At the r2SCAN+rVV10 level, a shorted capacitor of wurtzite GaN (0001) between C-ended TaC(111) electrodes (8 cation planes thick, rock-salt TaC strained to fit the film, single domain) (remark: the same calculation in HSE06 missed its lab check; an interface reacted; in GaN, electron barriers came out too high and hole barriers too low) shows an electron barrier height for polarization directed away from the interface of 0.68 eV, an n-type SBH (polarization into the interface) of 1.58 eV, a depth of the valence-band maximum below the electrode Fermi level (P away from the interface) of 1.62 eV and a p-type Schottky barrier with polarisation pointing towards the interface of 0.73 eV. According to PBEsol on r2SCAN+rVV10 geometries, tetragonal (P4mm) PbTiO₃(001) sandwiched between short-circuited Pt(001) electrodes (17 cation planes thick, ending in PbO, fcc Pt strained to fit the film, single domain, with Ba in place of all the outermost cations at its top interface, polarized away from the top interface) (remark: the same calculation in HSE06 missed its lab check; an interface reacted) has an electron barrier height for polarization directed away from the interface of 1.27 eV, an n-type SBH (polarization into the interface) of 0.76 eV, a depth of the valence-band maximum below the electrode Fermi level (P away from the interface) of 0.41 eV and a p-type Schottky barrier with polarisation pointing towards the interface of 0.92 eV. According to RPBE on r2SCAN+rVV10 geometries, a shorted capacitor of polar (Pca21) Hf0.5Zr0.5O2 (111) between Ru(0001) electrodes (6 cation planes thick, ordered alloy, hcp Ru strained to fit the film, abrupt single-domain model, polarization counted from cubic fluorite, with 1/2 N added for each outermost cation at its top interface, polarized toward the top interface) (remark: the same calculation in HSE06 missed its lab check) has an electron barrier height for polarization directed away from the interface of 1.67 eV, an n-type SBH (polarization into the interface) of 1.94 eV, a depth of the valence-band maximum below the electrode Fermi level (P away from the interface) of 2.47 eV and a p-type Schottky barrier with polarisation pointing towards the interface of 2.20 eV. According to PBEsol on r2SCAN+rVV10 geometries, a metal–ferroelectric–metal stack (P4mm PbTiO₃ (001) film, NiAl (001) electrodes with Ni termination, short-circuited) (17 cation planes thick, ending in TiO2, CsCl-type NiAl strained to fit the film, abrupt single-domain model) (remark: the same calculation in HSE06 missed its lab check; carriers spilled into the film in r2SCAN+rVV10, so barriers and fields reflect a pinned band edge, not the interface) has an electron barrier height for polarization directed away from the interface of 0.55 eV, an n-type SBH (polarization into the interface) of -0.42 eV, a depth of the valence-band maximum below the electrode Fermi level (P away from the interface) of 1.09 eV and a p-type Schottky barrier with polarisation pointing towards the interface of 2.06 eV. At the r2SCAN+rVV10 level, a wurtzite Al₀.₆₇Sc₀.₃₃N(0001) thin film sandwiched between TiN(001) electrodes under short-circuit conditions (8 cation planes thick, ordered alloy with zigzag chains of the rarer cation, rock-salt TiN strained to fit the film, abrupt single-domain model) (remark: the same calculation in HSE06 missed its lab check; the electrode is strained by up to 5.6%; a band edge is near the Fermi level in r2SCAN+rVV10, so carriers may spill into the film) shows an electron barrier height for polarization directed away from the interface of 1.13 eV, an n-type SBH (polarization into the interface) of 0.08 eV, a depth of the valence-band maximum below the electrode Fermi level (P away from the interface) of 1.87 eV and a p-type Schottky barrier with polarisation pointing towards the interface of 2.92 eV. At the TASK on r2SCAN+rVV10 geometries level, tetragonal (P4mm) BaTiO₃(001) sandwiched between SrO-terminated SrRuO₃(001) electrodes under short-circuit conditions (25 cation planes thick, ending in TiO2, cubic perovskite SrRuO3 strained to fit the film, abrupt single-domain model) (remark: the same calculation in HSE06 missed its lab check; a band edge is near the Fermi level in r2SCAN+rVV10, so carriers may spill into the film) shows an electron barrier height for polarization directed away from the interface of 1.39 eV, an n-type SBH (polarization into the interface) of 0.37 eV, a depth of the valence-band maximum below the electrode Fermi level (P away from the interface) of 1.22 eV and a p-type Schottky barrier with polarisation pointing towards the interface of 2.24 eV. At the TASK on r2SCAN+rVV10 geometries level, a short-circuited W(110)/Hf₀.₅Zr₀.₅O₂(001)/W(110) capacitor with a polar Pca2_1 film (8 cation planes thick, ordered alloy, bcc W strained to fit the film, abrupt single-domain model, polarization counted from cubic fluorite, with 1/6 O removed for each outermost cation at its top interface, polarized toward the top interface) (remark: the same calculation in HSE06 missed its lab check) shows an electron barrier height for polarization directed away from the interface of 1.93 eV, an n-type SBH (polarization into the interface) of 2.11 eV, a depth of the valence-band maximum below the electrode Fermi level (P away from the interface) of 3.42 eV and a p-type Schottky barrier with polarisation pointing towards the interface of 3.24 eV. At the r2SCAN+rVV10 level, ferroelectric orthorhombic (Pca2_1) Hf₀.₅Zr₀.₅O₂(001) sandwiched between short-circuited Rh(001) electrodes (8 cation planes thick, ordered alloy, fcc Rh strained to fit the film, abrupt single-domain model, polarization counted from cubic fluorite) (remark: the same calculation in HSE06 missed its lab check; the electrode is strained by up to 6.2%; an electrode reconstructed) shows an electron barrier height for polarization directed away from the interface of 2.25 eV, an n-type SBH (polarization into the interface) of 2.65 eV, a depth of the valence-band maximum below the electrode Fermi level (P away from the interface) of 2.35 eV and a p-type Schottky barrier with polarisation pointing towards the interface of 1.96 eV.